DFT results

Crystal & System & Method & Remark & E_vac − E_CBM [eV] \\
\hline
GeSSe & sheet, biaxial strain ε_∥ = +1% & PBEsol & doubtful & 5.96 \\
Bi2Se2Te & sheet, biaxial strain ε_∥ = -0.75% & PBE+D3(BJ) & - & 4.65 \\
ZrSnSe4 & sheet, biaxial strain ε_∥ = +6% & r2SCAN & - & 6.24 \\
CdGeI6 & sheet & r2SCAN+SOC & - & 5.57 \\
Sb2S3 & sheet & PBEsol & - & 5.16 \\
Ge2PtS3Se3 & sheet & r2SCAN & doubtful & 4.93 \\
Ga6TeSe2S3 & sheet, uniaxial strain of -0.8% parallel to the shortest primitive vector & HSE06@PBE & doubtful & 3.77 \\
MoSSe & sheet, biaxial strain ε_∥ = +2% & rSCAN & doubtful & 4.26 \\
WO2 & sheet & PBE0@PBE & - & 4.21 \\
Bi2AsSb3Se4Te5 & sheet, uniaxial strain of -2.4% parallel to the shortest primitive vector & LDA & doubtful & 4.53 \\
WMoTe4 & sheet & HSE06 & - & 3.62 \\
Si3C5 & sheet, biaxial strain ε_∥ = +0.8% & r2SCAN & doubtful & 4.05 \\
GeSc2SeTe3 & sheet, biaxial strain ε_∥ = +0.5% & HSEsol & doubtful & 4.56 \\
Ge2TeSe & sheet & PBE & - & 3.45 \\
W2Te3S & sheet & rVV10 & doubtful & 3.93 \\
W2Se3Te & sheet, biaxial strain ε_∥ = +2% & r2SCAN+rVV10 & doubtful & 4.20 \\
ZrTe2 & sheet, +6% biaxial strain in its plane & PBE & - & 4.85 \\
GeSe & sheet, biaxial strain ε_∥ = -1% & HSEsol & - & 3.21 \\
MgO & sheet & r2SCAN & - & 1.65 \\
Mn2AsPS6 & sheet, biaxial strain ε_∥ = +3% & PBEsol & doubtful & 4.79 \\
Ga4TeSeS2 & sheet & PBEsol & doubtful & 4.20 \\
BN & sheet, biaxial strain ε_∥ = -1.5% & HSE06@PBE & - & 0.97 \\
In2SeS & sheet & PBE+D3(BJ) & doubtful & 4.37 \\
WTe2 & sheet, biaxial strain ε_∥ = +1% & PBEsol & - & 3.70 \\